## amorphous ZrO2, one triplet O2 molecule, at one cell's bottleneck, in a ring of 4 Zr and 4 O atoms, centred 1.43 Å from the nearest atom of the undisturbed glass, closest contact O to O 2.07 Å
r2SCAN+rVV10 results
remark: a learned potential made the glass; the search can miss sites where the gas takes an electron or reacts; for the intact gas, which may also react with the glass; the gas is partly an ion, which semilocal DFT favours; some of the gas's spin passes to the glass; a lower path may be missing
jump distance: 7.5 Å
maximum net host-atom displacement Δr_max for the jump: 0.4 Å
Em of that single hop from its higher-energy site (coarser settings): 2.66 eV
single-hop migration barrier from the deeper site (coarser settings): 2.88 eV